Calculated properties

With PET-MAD-S 1.6 (machine-learned potential), we obtain for ZrTiNb2N4 [C2/m] a volume of 10.9 Å3/atom.